Calculated properties

W2RuNi2Si4 (space group P3m1), (11-20) surface, 7.8 Å film by r²SCAN => surface energy 1.91 J/m²
Pd$_{6}$Ga$_{8}$Al (space group R$\bar{3}$), neutral $\mathrm{V_{Pd}}$, 30-atom cell by HSE => DOS within ~0.4 eV of E$_{F}$ 0.223 states/eV per atom
Ba4Te3Se (space group Im-3m) by MS-PBEl (remark: doubtful: the cell and its end members may not have kept one structure) => enthalpy of mixing ΔH$_{mix}$ from the Pm$\bar{3}$m end members BaTe and BaSe 22.47 meV per atom
Mg$_{3}$WN$_{4}$ (space group Pmn2$_{1}$), vanadium-for-W substitution, 1 in 4 by r²SCAN => net spin magnetic moment per cell 1 Bohr magnetons, largest on-site spin moment 0.243 Bohr magnetons
Ti$_{5}$Mo$_{3}$ (space group P4/mmm), (110) surface plane, 11.2 Å film by LDA => theoretical electronic band gap 0.00 eV [experiment: bulk Ti0.625Mo0.375 (alloy, bcc, Im-3m): band gap 0 eV (a metal, no gap)]
SrCo2Ga2 (space group I4/mmm) by mBEEF => DOS within ~0.2 eV of E$_{F}$ 0.383 states/eV per atom
Mo$_{2}$C (space group I4/mcm) by AM05 => DOS within ~0.4 eV of E$_{F}$ 0.618 states/eV per atom
Hf$_{2}$ZrPt$_{2}$Se$_{10}$ (space group Cm) by r2SCAN+D3(BJ) => volume 24.2 Å^3/atom